First-principles data

| Formula | Symmetry | Theory | Result |
|---|---|---|---|
| DyPt2Si2 | P4/nmm | r²SCAN | reflectance at 450 nm 35 %; reflectance at 550 nm 42 %; reflectance at 633 nm 47 %; reflectance at 650 nm 49 % |
| Pb3Pt2NiY3 | No. 189 | r²SCAN | avg. Bader vol. (Y) 15.5 Å³; avg. Bader vol. (Ni) 16.0 Å³; avg. Bader vol. (Pt) 28.5 Å³; avg. Bader vol. (Pb) 26.0 Å³ |